Calculated properties

[optPBE-vdW] Mg2Ir2Al (space group Immm), (100) surface, 7.8 Å film: work function = 4.4 eV
[WC] RuCuGa2 (space group P4/mmm), (110) surface, 4.4 Å film: work function = 4.6 eV
[r2SCAN+rVV10+SOC] La2Rh3Zn (space group R-3m), neutral H interstitial, 24-atom cell, from the pure elements (remark: doubtful: it includes the strain energy of another functional's geometry): defect formation energy = -0.2 eV
[PBEsol] dimagnesium silicide (space group P4/nmm), neutral missing Si atom (VSi), supercell of 24 atoms (remark: doubtful): density of states within about 0.4 eV of the Fermi level = 0.281 states/eV per atom